Simulation summary

Task: estimate the DFT-PBEsol result for monoclinic PbSnSSe [P2/m, No. 10] ((010)-plane biaxial strain: +0.8%).
Answer: ΔE vs. the undeformed cell 1.094 meV/atom and mean in-plane stress (negative in compression) 0.834 GPa

Task: estimate the DFT-PBEsol result for orthorhombic SbNbO<sub>4</sub> [Cmc2<sub>1</sub>, No. 36] (under biaxial strain of +1.6% in the (001) plane, other dimensions fixed).
Answer: wavenumber of the lowest-lying optical phonon at the Brillouin zone centre (negative if imaginary) 43.83 1/cm

Task: estimate the r2SCAN+D3(BJ) result for orthorhombic CsMgAgSe<sub>2</sub> [Cmme, No. 67] (in the CsMgAgS<sub>2</sub> lattice) (remark: without LO-TO splitting).
Answer: highest Γ-point phonon frequency 375 1/cm

Q: What does DFT (LDA) give for tetragonal TaAu<sub>3</sub>Zn<sub>2</sub> [P4/mmm, No. 123]?
A: The electronic density of states near the Fermi level (within about 0.2 eV) is 0.356 states/eV per atom.

Q: What does MS-B86bl give for tetragonal Cu<sub>3</sub>MoAs<sub>2</sub> [P-4m2, No. 115]?
A: The electronic density of states near the Fermi level (within about 0.2 eV) is 0.307 states/eV per atom.

Task: estimate the PBEsol+D3 result for orthorhombic Au<sub>2</sub>CdPbS<sub>2</sub>Se<sub>2</sub> [Fmm2, No. 42] (remark: doubtful: it includes the strain energy of another functional's geometry).
Answer: formation enthalpy -0.1 eV/atom

Q: What does MACE-MPA-0 (machine-learned potential) give for Nb4Co3Ir [I4/mmm]?
A: The bulk modulus is 205 GPa.

Q: What does PET-OMat-S (machine-learned potential) give for monoclinic KTlTeSe<sub>4</sub> [Cm, No. 8] (remark: without LO-TO splitting)?
A: The highest Γ-point phonon frequency is 238 1/cm.

Q: What does DFT-PBEsol give for tetragonal SnSi<sub>3</sub> [P-4m2, No. 115] (ε = +3% along [100], all other strain components zero) (remark: doubtful: the gap is so narrow that the bands may be crossed or inverted)?
A: The calculated E<sub>g</sub> is 0.1 eV.

Q: What does PET-MAD-S 1.6+D3(BJ) (machine-learned potential) give for 4H-SnS<sub>2</sub> [P6<sub>3</sub>mc, No. 186] ((0001)-plane biaxial strain: +1%)?
A: The average volume per atom is 23 Å3/atom.

Measurements on unstrained LaPO4 (P21/c) find a static permittivity of 11.1 (ceramic, microwave frequency).
Task: estimate the DFT (r2SCAN) result for tetragonal LaPO<sub>4</sub> [I4<sub>1</sub>/a, No. 88] (in the LaAsO<sub>4</sub> lattice).
Answer: static relative permittivity 23

Task: estimate the DFT (LDA) result for Mg2CdZn3O6 [P3m1] (+0.8% biaxial strain in the (10-10) plane).
Answer: average volume per atom 10 Å3/atom

Q: What does DFT-PBEsol give for GaAl4As2P3 [I-4m2]?
A: The average volume per atom is 21 Å3/atom.

Q: What does DFT-PBEsol give for Ge2SSe [I41/amd]?
A: The average volume per atom is 20 Å3/atom.

Task: estimate the DFT (LDA) result for Cu3Au-type PtCu<sub>3</sub>.
Answer: electronic density of states near the Fermi level (within about 0.4 eV) 0.482 states/eV per atom

Task: estimate the DFT (r2SCAN) result for cubic BaWF<sub>6</sub> [Fm-3m, No. 225].
Answer: wavenumber of the lowest-lying optical phonon at the Brillouin zone centre (negative if imaginary) 23.85 1/cm